| crystal | symmetry | system | functional | remark | result |
|---|---|---|---|---|---|
| Se1 Zn1 | - | zinc–selenium divacancy (VZn–VSe), lowest-energy structure taken separately for each charge | HSE06 | not checked against measurements | change in formation energy at a hydrostatic volume change of -1.5% (charge +1, Fermi level at the valence band top) 38 meV; change in formation energy at a hydrostatic volume change of +1.5% (charge +1, Fermi level at the valence band top) -59 meV; change in formation energy at +2% biaxial strain in the (001) plane in the most favourable orientation (charge +1, Fermi level at the valence band top) -38 meV; change in formation energy at -1% strain under uniaxial stress along [110] in the most favourable orientation (charge +1, Fermi level at the valence band top) 32 meV; change in formation energy at +1% strain under uniaxial stress along [110] in the most favourable orientation (charge +1, Fermi level at the valence band top) -17 meV |
| (2×1) Si(100) with one fluorine atom chemisorbed on each atom of the surface dimers | - | etch step (*Si)2SiF2 + Cl2(g) → (*Si)SiClF2 + *SiCl (Cl2 breaking the Si-Si back bond; once the site has reacted with 1 F2), in-plane cell area of 1.18 nm² | HSE06-D3(BJ)//r2SCAN+rVV10 with a ωB97M-V cluster correction | not checked against measurements | adsorption energy before reaction (negative if bound) -0.22 eV |
| reaction RuCp2* → Ru(Cp)* + (Cp)* on Al-terminated RuAl(100) precovered with 22.3 Ru per nm² | - | A = 1.61 nm² | harmonic transition-state theory on r2SCAN+rVV10//rev-vdW-DF2 | the same calculation in rev-vdW-DF2 missed its lab check on clean surfaces' barriers; may include the slab's own magnetism; an adsorbate's ring lies on the surface, and has nearly left its metal; it may split as it lands; the program warned about an electronic state; the search may have missed a lower arrangement of the layer; may be too fast, as any rise to the separated fragments isn't counted | log10 of the forward rate constant in s⁻¹ (200 °C) 11.4; log10 of the forward rate constant in s⁻¹ (300 °C) 11.6; log10 of the forward rate constant in s⁻¹ (400 °C) 11.8 |
| α-cristobalite SiO2(101) with 4.9 single silanols per nm² | - | band of the Hf-O stretch of OH bonded to Hf (mixed with the motion of the slab's own bonds; one mode per cell) at the reacting site after the step O-HfBr3* + H2O → O-HfBr2(OH)* + HBr (earlier: HfBr4 binds at O-H and loses Br as HBr), 1.6 nm² cell | GGA-PBEsol | the product may have lower forms | mean length of the stretching bonds 1.912 Å |
| diamond (C) | - | substitutional Nb atom (NbC), charge 0, spin 1/2, about D2d symmetry, nucleus: C with 4 C at 1.50 to 1.56 Å, 2.57 Å from the atom with the most spin, mean of 4 alike | HSE06 | - | principal ¹³C hyperfine value (smallest in size) 0.65 MHz; principal ¹³C hyperfine value (middle in size) -1.22 MHz; principal ¹³C hyperfine value (largest in size) -2.09 MHz; core-polarization part of the isotropic ¹³C hyperfine coupling -0.15 MHz |
| HfZrO4 | Pc | W on Hf's site next to Y on Hf's site, an ordered alloy, in its lowest form at each charge | HSE06 | the supercell may bias an open shell's anisotropy; it may have changed its form; not checked against measurements | transition level above the valence band top at +2% biaxial strain in the (001) plane (+1/0) 3.430 eV |
| splitting of surface-bound cyclo[C(CH2CO)CHCHCHCH] into the adsorbed fragments cyclo[C(CH2)CHCHCHCH] and CO on iridium (100) | - | - | RPBE//rev-vdW-DF2 | - | activation barrier from the adsorbed reactant 0.62 eV |
| Al_Si near the SiO2/Al0.25Ga0.75N polar-face interfaces | - | 5.7 Å into amorphous SiO2 from interface 2 (N face, (000-1), of Al0.25Ga0.75N), site bonded to 4 O | HSE06 | one site in one model; this method missed its lab check | effective correlation energy U (charge 0) 0.23 eV |
| a single Os adatom on Ti(0001) | - | - | GGA-PBEsol | the program warned about an electronic state | distance to the nearest Ti atom (at its lowest site) 2.31 Å; height above the clean surface's outermost atom (at its lowest site) 1.55 Å; magnitude of its Hirshfeld spin moment (at its lowest site) 0.00 μB |
| atomic H adsorbed on Al/Ni-terminated NiAl(110) precovered with 1.2 iPr-dad per nm² | - | 1.64 nm² cell, iPr-dad: 1,4-diisopropyl-1,4-diazabutadiene | rev-vdW-DF2 | this method missed its lab check on clean surfaces; the clean surface's cell may differ in width | change in adsorption energy from the clean surface (positive if weaker) 0.01 eV |
| amorphous In-Ga-Zn oxide (In:Ga:Zn = 3:2:1) | - | In atom (bonded to 6 O at 2.11 to 2.42 Å), defect-free, quenched sample 7 | r²SCAN | such values missed their lab check, which had only other elements; a learned potential made the glass | quadrupole coupling C_Q of ¹¹⁵In -103 MHz; field-gradient asymmetry η 0.70 |
| the aqueous cleavage of the Y-O bond of Y(OH)F(H2O)-OY(OH)2(H2O) (a cluster model of Y2O3) by F⁻ | - | 3 further explicit waters, etchant at 1 mol/L, a path on which the metal first binds the new group | PBE0-D3(BJ)/SMD//B3LYP-D4 | this method missed its lab check; rough, as its top isn't a saddle; the metal has fewer neighbors than in many solids, so may react far more easily than its film; the metal may hold too few waters; ωB97M-V's barriers on metals are below measured ones; forms with a further bridge, which can be much lower, were left out | Gibbs energy barrier at 25 °C (largest rise from the reactants or any minimum reached first) 32.1 kJ/mol; log10 of the Eyring rate per bond in s⁻¹ (25 °C, 1 mol/L of etchant) 7.2 |